Compound & System & Method & Remark & Result \\
\hline
cyclo[CH(SiI3)CHCHCHCH]* → (Cp)* + SiI3* on the Ni/Si-terminated NiSi(010) surface (axes b < a < c) & - & harmonic transition-state theory on rev-vdW-DF2 & this method missed its lab check on barriers & log10 of the rate constant of the forward reaction in s⁻¹ at 200 °C 3.3; log10 of the rate constant of the forward reaction in s⁻¹ at 300 °C 5.1; log10 of the rate constant of the forward reaction in s⁻¹ at 400 °C 6.4; base-10 logarithm of the reactive sticking coefficient at 300 °C 0.0 \\
Si3H8* → SiH3SiH2SiH2* + H* on Co/Si-terminated CoSi(100) with 4.3 preadsorbed PF3 per nm² & 1.17 nm² cell & harmonic transition-state theory on r²SCAN+rVV10//rev-vdW-DF2 & the same calculation in rev-vdW-DF2 missed its lab check on clean surfaces' barriers; the slab's lower magnetic state isn't used & log10 of the rate constant of the forward reaction in s⁻¹ at 200 °C 12.2; log10 of the rate constant of the forward reaction in s⁻¹ at 300 °C 12.3; log10 of the rate constant of the forward reaction in s⁻¹ at 400 °C 12.4; log10 of the reactive sticking coefficient at 300 °C, neglecting site blocking by the layer 0.0 \\
surface reaction HI_ad → H_ad + I_ad on Ru(0001) in the presence of 6.9 preadsorbed Cl per nm² & 1.02 nm² cell & harmonic transition-state theory on rev-vdW-DF2 & this method missed its lab check on clean surfaces' barriers & log10 of the rate constant of the forward reaction in s⁻¹ at 200 °C 11.8; log10 of the rate constant of the forward reaction in s⁻¹ at 300 °C 12.0; log10 of the rate constant of the forward reaction in s⁻¹ at 400 °C 12.2; log10 of the reverse rate constant in s⁻¹ at 300 °C, per site at unit coverages 1.7 \\
the reaction MoO2I2* → MoOI2* + O* on Mo(110) precovered with 5.3 I per nm² & 1.12 nm² cell & harmonic transition-state theory on RPBE//rev-vdW-DF2 & the layer rearranges into a higher form than its reference, and a lower one may exist; the barrier may be too high, as the path starts above the reactants' lowest state; may be too fast, as any rise to the separated fragments isn't counted & log10 of the rate constant of the forward reaction in s⁻¹ at 200 °C 2.1; log10 of the rate constant of the forward reaction in s⁻¹ at 300 °C 3.9; log10 of the rate constant of the forward reaction in s⁻¹ at 400 °C 5.3 \\
the reaction Ir(MeCp)(cod)* → Ir(MeCp)* + cod* on Ir(111) precovered with 5.0 O per nm² & 1.61 nm² cell, cod: 1,5-cyclooctadiene & harmonic transition-state theory on rev-vdW-DF2 & this method missed its lab check on clean surfaces' barriers; the barrier may be too high, as the path starts above the reactants' lowest state; DFT didn't follow the whole path; may be too fast, as any rise to the separated fragments isn't counted & log10 of the rate constant of the forward reaction in s⁻¹ at 200 °C -9.5; log10 of the rate constant of the forward reaction in s⁻¹ at 300 °C -5.5; log10 of the rate constant of the forward reaction in s⁻¹ at 400 °C -2.7; log10 of the reactive sticking coefficient at 300 °C, neglecting site blocking by the layer -10.8 \\
the reaction Al(CH3CH(CH2)CH3)(acac)* → Al(acac)* + CH3CH(CH2)CH3* on Al-terminated NiAl(100) & acac: acetylacetonate & harmonic transition-state theory on r²SCAN+rVV10//rev-vdW-DF2 & the same calculation in rev-vdW-DF2 missed its lab check on barriers & log10 of the rate constant of the forward reaction in s⁻¹ at 200 °C -3.2; log10 of the rate constant of the forward reaction in s⁻¹ at 300 °C -0.4; log10 of the rate constant of the forward reaction in s⁻¹ at 400 °C 1.5; log10 of the reverse rate constant in s⁻¹ at 300 °C, per site at unit coverages 3.6 \\
cyclo[C(O)CHCH2CHCHCHCHCH](ads) + O(ads) → cyclo[C(O)CCH2CHCHCHCHCH](ads) + OH(ads) on Rh(100) & - & harmonic transition-state theory on RPBE//rev-vdW-DF2 & - & log₁₀(k1/s⁻¹), forward step, per site with θ = 1 for each adsorbed reactant, T = 200 °C 3.0; log₁₀(k1/s⁻¹), forward step, per site with θ = 1 for each adsorbed reactant, T = 300 °C 4.6; log₁₀(k1/s⁻¹), forward step, per site with θ = 1 for each adsorbed reactant, T = 400 °C 5.8; log10 of the reverse rate constant in s⁻¹ at 300 °C, per site at unit coverages 7.9 \\
reaction SiH3N(CH3)2* → N(CH3)2* + SiH3* on Si-terminated IrSi(011) (axes b < a < c) precovered with 7.6 Si per nm² & 1.57 nm² cell & harmonic transition-state theory on r²SCAN+rVV10//rev-vdW-DF2 & the same calculation in rev-vdW-DF2 missed its lab check on clean surfaces' barriers; may be too fast, as any rise to the separated fragments isn't counted & log10 of the rate constant of the forward reaction in s⁻¹ at 200 °C 8.3; log10 of the rate constant of the forward reaction in s⁻¹ at 300 °C 9.0; log10 of the rate constant of the forward reaction in s⁻¹ at 400 °C 9.5; base-10 logarithm of the reactive sticking coefficient at 300 °C -0.2 \\
dissociation of adsorbed N(CH3)2 into CH3NCH2* and H* on Si-terminated Mo5Si3(110) & - & harmonic transition-state theory on rev-vdW-DF2 & this method missed its lab check on barriers & log10 of the rate constant of the forward reaction in s⁻¹ at 200 °C -1.0; log10 of the rate constant of the forward reaction in s⁻¹ at 300 °C 1.5; log10 of the rate constant of the forward reaction in s⁻¹ at 400 °C 3.2; log10 of the reverse rate constant in s⁻¹ at 300 °C, per site at unit coverages -1.3 \\
dissociation of adsorbed cyclo[CH(SiCl)CHCHCHCH] into cyclo[CH(Si)CHCHCHCH]* and Cl* on Si/Ti-terminated Ti5Si3(0001) & - & harmonic transition-state theory on rev-vdW-DF2 & this method missed its lab check on barriers; the program warned about an electronic state & log10 of the rate constant of the forward reaction in s⁻¹ at 200 °C 12.3; log10 of the rate constant of the forward reaction in s⁻¹ at 300 °C 12.4; log10 of the rate constant of the forward reaction in s⁻¹ at 400 °C 12.4; log10 of the reverse rate constant in s⁻¹ at 300 °C, per site at unit coverages 1.4 \\
CH2CHCH* → CH2CCH* + H* on Al/Rh-terminated RhAl(110) with 5.9 preadsorbed Al(CH3) per nm² & 1.01 nm² cell & harmonic transition-state theory on r²SCAN+rVV10//rev-vdW-DF2 & the same calculation in rev-vdW-DF2 missed its lab check on clean surfaces' barriers; the layer rearranges into a higher form than its reference, and a lower one may exist; an adsorbed state may be short-lived; the barrier may be far too high, as the path may not begin at the reactant's lowest pose; only an estimate, as no saddle converged & log10 of the rate constant of the forward reaction in s⁻¹ at 200 °C 1.8; log10 of the rate constant of the forward reaction in s⁻¹ at 300 °C 3.7; log10 of the rate constant of the forward reaction in s⁻¹ at 400 °C 5.1 \\
elementary step SiH4* → SiH3* + H* on the EtCp-precovered (3.4 per nm²) Si-terminated CoSi2(111) surface & 1.49 nm² cell & harmonic transition-state theory on rev-vdW-DF2 & this method missed its lab check on clean surfaces' barriers; the layer has a lower arrangement that the search missed; the barrier may be too high, as the path starts above the reactants' lowest state; DFT didn't follow the whole path & log10 of the rate constant of the forward reaction in s⁻¹ at 200 °C 0.8; log10 of the rate constant of the forward reaction in s⁻¹ at 300 °C 2.6; log10 of the rate constant of the forward reaction in s⁻¹ at 400 °C 3.8; log10 of the reactive sticking coefficient at 300 °C, neglecting site blocking by the layer -9.5 \\
AlH3I* → AlH2I* + H* step on the (001) face of Al/Cu-terminated η2-CuAl, indexed with b < c < a & - & harmonic transition-state theory on rev-vdW-DF2 & this method missed its lab check on barriers & log10 of the rate constant of the forward reaction in s⁻¹ at 200 °C 7.0; log10 of the rate constant of the forward reaction in s⁻¹ at 300 °C 8.2; log10 of the rate constant of the forward reaction in s⁻¹ at 400 °C 8.9; log10 of the reverse rate constant in s⁻¹ at 300 °C, per site at unit coverages 9.6 \\
reaction Si2Cl6* → 2 SiCl3* on Si-terminated PtSi(011) (axes b < a < c) precovered with 5.7 Cl per nm² & 1.58 nm² cell & harmonic transition-state theory on rev-vdW-DF2 & this method missed its lab check on clean surfaces' barriers; the surface itself rearranges; the layer rearranges into a higher form than its reference, and a lower one may exist; a lower path, on which other bonds change too, may exist; may be too fast, as any rise to the separated fragments isn't counted & log10 of the rate constant of the forward reaction in s⁻¹ at 200 °C -27.5; log10 of the rate constant of the forward reaction in s⁻¹ at 300 °C -20.7; log10 of the rate constant of the forward reaction in s⁻¹ at 400 °C -15.9 \\
reaction Si2Cl6* → SiCl2SiCl3* + Cl* on Ni-terminated δ-Ni2Si(100) (axes b < a < c) precovered with 3.8 Cl per nm² & 1.05 nm² cell & harmonic transition-state theory on r²SCAN+rVV10//rev-vdW-DF2 & the same calculation in rev-vdW-DF2 missed its lab check on clean surfaces' barriers; the layer rearranges into a higher form than its reference, and a lower one may exist; DFT didn't follow the whole path; may be too fast, as any rise to the separated fragments isn't counted & log10 of the rate constant of the forward reaction in s⁻¹ at 200 °C 5.7; log10 of the rate constant of the forward reaction in s⁻¹ at 300 °C 6.8; log10 of the rate constant of the forward reaction in s⁻¹ at 400 °C 7.6 \\
step HI* → H* + I* on the Si-terminated TaSi2(10-12) surface with an I precoverage of 6.5 nm⁻² & 1.53 nm² cell & harmonic transition-state theory on rev-vdW-DF2 & this method missed its lab check on clean surfaces' barriers; the surface itself rearranges; an adsorbed state may be short-lived; the barrier may be too high, as the path starts above the reactants' lowest state; the layer rearranges into a higher form than its reference, and a lower one may exist; the search may have missed a lower arrangement of the layer & log10 of the rate constant of the forward reaction in s⁻¹ at 200 °C 1.5; log10 of the rate constant of the forward reaction in s⁻¹ at 300 °C 3.4; log10 of the rate constant of the forward reaction in s⁻¹ at 400 °C 4.7 \\
SiBrN(CH3)2* dissociation into SiN(CH3)2* and Br* on the Si-terminated C49-TiSi2(021) surface (a < c < b) & - & harmonic transition-state theory on RPBE//rev-vdW-DF2 & - & log10 of the rate constant of the forward reaction in s⁻¹ at 200 °C 10.9; log10 of the rate constant of the forward reaction in s⁻¹ at 300 °C 11.5; log10 of the rate constant of the forward reaction in s⁻¹ at 400 °C 11.9; log10 of the reverse rate constant in s⁻¹ at 300 °C, per site at unit coverages 4.4 \\
the reaction Mo(NH3)P(PF3)4* → Mo(NH3)P(PF3)3* + PF3* on Mo/N-terminated β-Mo2N(001) & - & harmonic transition-state theory on RPBE//rev-vdW-DF2 & - & log10 of the rate constant of the forward reaction in s⁻¹ at 200 °C 6.1; log10 of the rate constant of the forward reaction in s⁻¹ at 300 °C 7.5; log10 of the rate constant of the forward reaction in s⁻¹ at 400 °C 8.5; log10 of the reverse rate constant in s⁻¹ at 300 °C, per site at unit coverages 2.7 \\
CH2CHCH* → CHCHCH* + H* on Al/Cu-terminated θ-CuAl2(101) & - & harmonic transition-state theory on optB88-vdW//rev-vdW-DF2 & the same calculation in rev-vdW-DF2 missed its lab check on barriers; the surface itself rearranges & log10 of the rate constant of the forward reaction in s⁻¹ at 200 °C 1.3; log10 of the rate constant of the forward reaction in s⁻¹ at 300 °C 3.3; log10 of the rate constant of the forward reaction in s⁻¹ at 400 °C 4.8; log10 of the reverse rate constant in s⁻¹ at 300 °C, per site at unit coverages 4.8 \\
reaction Sc(N(CH3)2)3* → Sc(CH3NCH2)(N(CH3)2)2* + H* on Al/Sc-terminated Al3Sc(111) precovered with 15.3 Al per nm² & 2.03 nm² cell & harmonic transition-state theory on RPBE//rev-vdW-DF2 & the surface itself rearranges; an adsorbed state may be short-lived; the barrier may be far too high, as the path may not begin at the reactant's lowest pose; only an estimate, as no saddle converged; may be too fast, as any rise to the separated fragments isn't counted & log10 of the rate constant of the forward reaction in s⁻¹ at 200 °C -1.1; log10 of the rate constant of the forward reaction in s⁻¹ at 300 °C 1.3; log10 of the rate constant of the forward reaction in s⁻¹ at 400 °C 3.0 \\
SiH3CH3(a) → SiH2CH3(a) + H(a) on Si-terminated t-MoSi2(112) predosed to a coverage of 6.5 Br atoms/nm² & 1.24 nm² cell & harmonic transition-state theory on rev-vdW-DF2 & this method missed its lab check on clean surfaces' barriers; the surface itself rearranges; the layer has a lower arrangement that the search missed; the layer rearranges into a higher form than its reference, and a lower one may exist & log10 of the rate constant of the forward reaction in s⁻¹ at 200 °C -1.0; log10 of the rate constant of the forward reaction in s⁻¹ at 300 °C 1.2; log10 of the rate constant of the forward reaction in s⁻¹ at 400 °C 2.7 \\
step NiCl* → Ni* + Cl* on the Si-terminated NiSi2(111) surface with a Ni precoverage of 15.6 nm⁻² & 1.15 nm² cell & harmonic transition-state theory on r²SCAN+rVV10//rev-vdW-DF2 & the same calculation in rev-vdW-DF2 missed its lab check on clean surfaces' barriers; the saddle has no imaginary mode on a rigid slab & log10 of the rate constant of the forward reaction in s⁻¹ at 200 °C 4.1; log10 of the rate constant of the forward reaction in s⁻¹ at 300 °C 5.6; log10 of the rate constant of the forward reaction in s⁻¹ at 400 °C 6.6; log10 of the reverse rate constant in s⁻¹ at 300 °C, per site at unit coverages 11.5 \\
reaction AlH(CH3)2* → Al(CH3)2* + H* on Al-terminated γ-TiAl(110) precovered with 17.5 Al per nm² & 1.37 nm² cell & harmonic transition-state theory on r²SCAN+rVV10//rev-vdW-DF2 & the same calculation in rev-vdW-DF2 missed its lab check on clean surfaces' barriers; an adsorbed state may be short-lived; the slab's lower magnetic state isn't used & log10 of the rate constant of the forward reaction in s⁻¹ at 200 °C 8.2; log10 of the rate constant of the forward reaction in s⁻¹ at 300 °C 9.2; log10 of the rate constant of the forward reaction in s⁻¹ at 400 °C 10.0; log10 of the reverse rate constant in s⁻¹ at 300 °C, per site at unit coverages 11.5 \\
splitting of surface-bound SiBr2N(CH3)2 into surface-bound N(CH3)2 and SiBr2 on the Si-terminated (210) face of HfSi (b shortest, a longest) & - & harmonic transition-state theory on rev-vdW-DF2 & this method missed its lab check on barriers; a bond is so stretched that an adsorbate may be little more than its pieces; the barrier may be far too high, as the path may not begin at the reactant's lowest pose & log10 of the rate constant of the forward reaction in s⁻¹ at 200 °C 1.3; log10 of the rate constant of the forward reaction in s⁻¹ at 300 °C 3.4; log10 of the rate constant of the forward reaction in s⁻¹ at 400 °C 4.9 \\